Calculated properties

reactant complex of the gas-phase ligand exchange NbCp(CO)4 + Al(CH3)3 → Nb(CH3)(CO)4 + Al(CH3)2Cp, 2S+1 = 1 by ωB97X-D3(BJ) -> entropy minus the summed entropies of the isolated reactants, all at 1 bar and 298 K -164.2 J/(mol K), sum of Hirshfeld atomic charges Σq over the fragment from reactant 1 0.16 e
antiferrodistortive TiSrO3, Hg substitutional on Ti, charge -1, spin 1/2, about C1 symmetry, nucleus: Sr with 11 O at 2.54 to 2.91 Å, 3.41 Å from the atom with the most spin, mean of 2 alike by hybrid DFT (HSE06) (remark: this charge is never the stable one; some of the distortion may be the host's own; the isotropic part lacks core polarization) -> ⁸⁷Sr A-tensor principal component with the smallest absolute value 1.03 MHz, strontium-87 hyperfine tensor eigenvalue with the middle absolute value 1.05 MHz, ⁸⁷Sr hyperfine principal component Azz (largest in magnitude) 1.08 MHz
α-cristobalite SiO2(101) with 4.9 single silanols per nm², band of the symmetric N-H stretch of NH2 bonded to N and Ru (one mode per cell) at the reacting site after the step O-Ru(EtCp)* + N2H4 → O-Ru(NHNH2)* + EtCpH (earlier: Ru(EtCp)(dmpd) binds at O-H and loses dmpd as Hdmpd; dmpd = 2,4-dimethylpentadienyl), 1.6 nm² cell by rev-vdW-DF2 (remark: not checked against measurements; the product may have lower forms) -> infrared band strength per cell for out-of-plane polarisation 1.7 km/mol
buckled-dimer Si0.5Ge0.5(100)p(2×2) surface without adsorbates, surface Ge atom (bonded to 3 Si, and to Al of the adsorbate; 0.4 Å below the adsorbate-free surface's top heavy atom) beside intact adsorbed AlCl3, surface coverage 0.82 nm⁻² by PBEsol ΔSCF on r2SCAN+rVV10 geometries (remark: its lab check passed, but had no case like this; one random arrangement of the alloy; a 3p hole stands in for the 3d one) -> Ge 3d5/2 binding energy (referenced to the vacuum level of the adsorbate-free surface, calibrated to one measured line) 33.84 eV, Ge 3d5/2 binding energy shift relative to the substrate peak -0.09 eV
H-saturated Si(100)-(2×1) dimer surface, one H per dimer atom, reaction Si-H* + CoCp(CO)2 → Si-Co(CO)2* + CpH (ligand exchange on a hydrogen-ended surface), surface cell area 1.18 nm² by HSE06-D3(BJ)//r2SCAN+rVV10 (remark: not checked against measurements; the saddle covers only part of the step) -> transition-state energy relative to the adsorbed state 1.52 eV, transition-state energy relative to the separated reactants 1.03 eV, energy barrier of the reverse surface reaction, from adsorbed products 1.65 eV, energetic span of the reaction path, desorption included (largest rise from any state to a later one) 1.52 eV
amorphous gallium-zinc oxide (5:1 Ga:Zn), O atom (bonded to 2 Ga and 1 Zn at 1.85 to 1.99 Å), quenched sample no. 3, free of defects by r2SCAN with semicore states (remark: such values missed their lab check; a learned potential made the glass) -> electric quadrupole coupling constant C_Q of the O-17 nucleus 5.04 MHz
amorphous oxide with a metal composition of In:Ga:Zn = 1:3:6, O atom (neighbours Ga at 1.86 Å (which has 4 O), Ga at 1.87 Å (3 O), Zn at 1.96 Å (5 O); 3.31 Å from the defect) at an O vacancy holding one H (charge 0; as H on metal; the missing O was bonded to 1 In, 1 Ga and 1 Zn; nearest metals Ga at 2.1 Å, Zn at 2.2 Å, In at 2.2 Å, Zn at 3.3 Å and Zn at 3.5 Å) by DFT (r2SCAN) (remark: not checked against measurements; a learned potential made the glass; it may ionize in a larger cell; this form is never the stable one in HSE06) -> ¹⁷O Fermi contact term -81.0 MHz, smallest-magnitude principal value of the ¹⁷O hyperfine tensor -72.0 MHz, intermediate-magnitude ¹⁷O A-tensor principal component -73.0 MHz, ¹⁷O HFC tensor principal value of greatest magnitude -97.0 MHz
Al3Zr (space group I4/mmm), D0₂₃, [001] tension, lattice free to relax in all other stress components by DFT (r2SCAN) (remark: past the first instability in r2SCAN) -> smallest aluminum–aluminum separation at maximum stress between atoms that were neighbours at zero strain 2.77 angstrom, maximum Al-Al distance at maximum stress among pairs that are neighbors at zero strain 3.35 angstrom, shortest Zr–Al bond length at peak stress among bonds present in the unstrained crystal 2.78 angstrom, max. Zr-Al interatomic distance at max. stress (zero-strain neighbor list) 3.22 angstrom
P21/c monoclinic phase of HfO2 with Ho dopants at 18.8% of cation sites and charge-neutralizing O vacancies at 4.69% of sites, fully relaxed Hf26Ho6O61 supercell, one special quasi-random structure by DFT-LDA -> tr(ε^S)/3 (static, relative) 16.7, lowest eigenvalue of the clamped static dielectric tensor 14.9, intermediate principal static dielectric constant at constant strain 17.1, highest principal static k value at fixed strain 18.2
rutile TiO2 (space group P42/mnm), Fe on Ti's site by DD-RSH-CAM -> minimum Fe–O interatomic distance in charge state -2 2.06 angstrom, displacement of Fe from the lattice site in charge state -2 0.00 angstrom
O vacancy near the interface of SiO2 on Si3N4 (model 2), 2-coordinated site (all Si) in amorphous SiO2, 0.6 Å away from interface 1 by hybrid DFT (HSE06) (remark: one site in one model; a metastable level; this method missed its lab check; includes rebonding) -> vertical trap level ET − EV(a-Si3N4) for charge +1 → 0 3.81 eV, E(q = 0, geometry of q = +1) − E(q = 0, relaxed geometry) 3.17 eV, mass-weighted atomic displacement on charge capture or emission, ΔQ (+1/0) 11.5 amu^½ Å
bare In0.5Ga0.5As(110), etch step *GaBr + HBr(g) → *GaBr-Br + H (on 1 As), where Br is shared with Ga (HBr splitting its H-Br bond; once the site has reacted with 1 HBr), 1.46 nm² cell by r2SCAN+rVV10 (remark: its k-points omit Γ, so the gap may be too wide; the alloy is an ordered stand-in) -> vacuum-aligned HOMO level of the starting slab -5.61 eV, vacuum-referenced lowest unoccupied eigenvalue of the slab prior to the step -3.97 eV
amorphous Ga-Zn oxide (Ga:Zn = 1:5), O atom (bonded to 4 Zn; 3.78 Å from the defect) at an O vacancy holding one H (charge -1; as H on metal; the missing O was bonded to 1 Ga and 2 Zn; nearest metals Ga at 1.5 Å, Zn at 1.5 Å, Zn at 1.9 Å, Zn at 3.1 Å and Zn at 3.2 Å) by DFT (r2SCAN) (remark: not checked against measurements; a learned potential made the glass; it may ionize in a larger cell; metals trap two of the electrons, and in HSE06 such forms are almost never as stable as charge +1; without the cell's charged background, about 0.2 eV higher per unit of positive charge; with the core hole its sign may differ) -> O 1s BE shift (initial state only) vs. mean O BE of the defect-free film 0.32 eV, initial-state ΔBE(O 1s) vs. the same atom without the defect 0.02 eV
CCC on Co/Si-terminated CoSi2(110) by rev-vdW-DF2 (remark: this method missed its lab check) -> formation energy relative to CH4(g) and H2(g) 5.49 eV
gaseous CoCp(NCMe), name: (acetonitrile)(cyclopentadienyl)cobalt by binary-encounter-Bethe (BEB) theory on G0W0 levels//ωB97X-D3(BJ) (remark: not checked against measurements; a ground state's spin is unsure) -> peak electron-impact total ionization cross section (TICS) 22.5 Å², energy of the electron-impact ionisation cross-section maximum 82 eV
wurtzite GaN (space group P63mc), Ru substitutional on Ga, net charge +2, electron spin 1/2, roughly Cs local symmetry by PBEsol on HSE06 geometries -> total spin population on the Ga atoms 0.09 electrons, total spin population on the N atoms 0.36 electrons, total spin population on the Ru atoms 0.55 electrons
wurtzite ZnO, Ag substitutional on Zn adjacent to a Na substitutional on Zn, charge -1, spin 1/2, about Cs symmetry, nucleus: Zn with 4 O at 1.92 to 1.98 Å, 3.11 Å from the atom with the most spin, mean of 2 alike by r2SCAN on HSE06 geometries (remark: sensitive to the k-mesh; the isotropic part lacks core polarization) -> ⁶⁷Zn isotropic hyperfine interaction A_iso -3.34 MHz, axial component (A∥ − A_iso)/2 of the ⁶⁷Zn hyperfine tensor -0.79 MHz
cubic BAs, S substitutional on As, zero net charge, N↑ − N↓ = 1 by hybrid DFT (HSE06) (remark: from a small supercell, whose images affect the defect strongly) -> S-B bond length (3 nearest B atoms) 1.95 angstrom, separation between sulfur and its 4th closest neighboring boron atom 2.55 angstrom
amorphous indium-zinc oxide (1:5 In:Zn), O atom (bonded to 1 In and 3 Zn at 1.99 to 2.12 Å), quenched sample no. 6, free of defects by r2SCAN with semicore states (remark: such values missed their lab check; a learned potential made the glass) -> electric quadrupole coupling constant C_Q of the O-17 nucleus -3.02 MHz
amorphous InGaZnO4 (cooled at 3 K/ps), O atom (bonded to 2 In and 1 Ga; 3.15 Å from the defect) at an O vacancy (charge +2; the missing O was bonded to 1 Ga and 2 Zn; nearest metals Zn at 2.2 Å, Ga at 2.7 Å, Zn at 2.8 Å, Zn at 3.0 Å and Ga at 3.5 Å) by LAK on r2SCAN geometries (remark: such values missed their lab check; a learned potential made the glass; includes a lasting rearrangement of the glass) -> electric quadrupole coupling constant C_Q of the O-17 nucleus 3.82 MHz
NH2- and NH-covered beta-phase Si3N4(0001) (6.0 and 6.0 per nm², respectively), Si atom (in a molecule with no bond to the surface; bonded to 3 O and C) of intact adsorbed Si(nPr)(OMe)3, surface coverage 0.67 nm⁻² by r2SCAN ΔSCF on r2SCAN+rVV10 geometries (remark: not checked against measurements) -> core-level Si 2p3/2 binding-energy shift (relative to Si bonded to 3 O and C in gaseous Si(nPr)(OMe)3) -0.48 eV, initial-state part of the Si 2p3/2 shift (relative to Si bonded to 3 O and C in gaseous Si(nPr)(OMe)3) 0.31 eV, final-state (screening) part of the Si 2p3/2 shift (relative to Si bonded to 3 O and C in gaseous Si(nPr)(OMe)3) -0.79 eV
grain-boundary Ga in fcc Cu (Σ17 symmetric tilt, (410) plane, [001] axis), 0.79 nm² per solute atom by DFT (PBEsol) (remark: only its sign in r2SCAN was checked against measurements) -> Rice-Wang change in work of separation per solute atom, solute at its most stable site on either fracture surface (negative if embrittling) -0.31 eV
Ir(111) (clean), band of the Ir-C stretch of CH2 bonded to C and Ir (one mode per cell) at the reacting site before the step ZnEt* → Zn* + Et* (earlier: ZnEt2 dissociates at its bond to Et), 1.0 nm² supercell by DFT (PBEsol) -> average length of the stretching bonds 2.118 angstrom
AlIr (space group Pm-3m), Ti diffusion by exchange with a vacancy, on the Ir sublattice, in a pair with one Ir vacancy by DFT (r2SCAN) (remark: not checked against measurements; the ideal crystal is unstable in this method; an upper bound; activation energies built on it missed their lab check) -> barrier to long-range 3D migration 5.02 eV, E_saddle,max (solute hops) − E_min (solute–vacancy pair) 2.54 eV